{"formula": "HfIn2", "sg": "Cmmm", "xc": "PET-OMat-S (machine-learned potential)", "lowest zone-centre optic mode frequency (negative when imaginary) [cm⁻¹]": 83.14}
{"formula": "BaGa2LaPd2", "sg": "P-3m1", "xc": "PBEsol", "lowest zone-centre optic mode frequency (negative when imaginary) [cm⁻¹]": 59.13}
{"formula": "PSc3Te", "sg": "P21/m", "xc": "PBEsol", "lowest zone-centre optic mode frequency (negative when imaginary) [cm⁻¹]": 80.61}
{"formula": "Fe7Co", "sg": "P-6m2", "xc": "SevenNet-l3i5 (machine-learned potential)", "lowest zone-centre optic mode frequency (negative when imaginary) [cm⁻¹]": 58.83}